## Rb3MnRh2Sn4O14 (P-1, triclinic)
r2SCAN meta-GGA results
ΔH_f: -1.7 eV per atom

## scandium zirconium carbide (ScZr3C2) (P-3m1, trigonal)
r2SCAN meta-GGA results
ΔH_f: -0.7 eV per atom

## Zn23Cr7TiSnN32 (Cm, monoclinic)
r2SCAN meta-GGA results
ΔH_f: -0.3 eV per atom

## intermetallic K3Ir9In3Sn8 (P-6m2, hexagonal)
r2SCAN+rVV10 results
ΔH_f: -0.2 eV per atom

## Ni4Cu2Be3Si3 (I4/mmm)
r2SCAN meta-GGA results
ΔH_f: -0.4 eV per atom

## intermetallic ErZnIn (P63mc, hexagonal)
r2SCAN meta-GGA results
ΔH_f: -0.6 eV per atom

## OsSbP (P21/c, monoclinic)
r2SCAN meta-GGA results
ΔH_f: -0.3 eV per atom

## Tl2SnAs2O6 (P-3m1, trigonal)
r2SCAN+rVV10 results
ΔH_f: -1.4 eV per atom

## barium cerium oxide (Pnma, orthorhombic)
r2SCAN+U results
ΔH_f: -3.5 eV per atom
experiment: formation enthalpy = -1686.5 kJ/mol (298.15 K, calorimetry)

## calcium scandium antimonide (CaScSb) (P4/nmm, tetragonal)
r2SCAN+rVV10 results
ΔH_f: -1.0 eV per atom

## barium cobalt oxide (Ba3CoO5) (I4/mcm, tetragonal)
r2SCAN+U results
ΔH_f: -2.4 eV per atom

## LiGaO2 (P-3m1)
r2SCAN+rVV10 results
ΔH_f: -2.1 eV per atom

## CeRhPd6 (P4/mmm)
r2SCAN meta-GGA results
ΔH_f: -0.4 eV per atom

## Ca3GeSe3S (Pmn21, orthorhombic)
r2SCAN+rVV10 results
ΔH_f: -1.8 eV per atom

## potassium indium fluoride (K3InF6) (Pn-3, cubic)
r2SCAN meta-GGA results
ΔH_f: -3.0 eV per atom

## potassium nickel arsenide (KNi4As2) (R-3m, rhombohedral)
r2SCAN meta-GGA results
ΔH_f: -0.3 eV per atom

## BaAc5Sb2Te3S (P4/mmm)
r2SCAN+rVV10 results
ΔH_f: -1.8 eV per atom

## lithium zinc scandium oxide (LiZnScO3) (Pnma, orthorhombic)
r2SCAN+rVV10 results
ΔH_f: -2.7 eV per atom

## LiSiSe2 (P-1, triclinic)
r2SCAN meta-GGA results
ΔH_f: -0.9 eV per atom

## cobalt platinum oxide (Co2Pt3O8) (R-3m, rhombohedral)
r2SCAN+U results
ΔH_f: -0.8 eV per atom

## PaOI3 (C2/m, monoclinic)
r2SCAN+rVV10 results
ΔH_f: -1.9 eV per atom

## osmium platinum silicide (OsPt3Si2) (P-4m2, tetragonal)
r2SCAN meta-GGA results
ΔH_f: -0.6 eV per atom

## NiRu8Zn7Sb8 (Fm-3m)
r2SCAN+rVV10 results
ΔH_f: -0.2 eV per atom

## ilmenite NaBiO3 (R-3)
HSE06 hybrid DFT results
ΔH_f: -1.1 eV per atom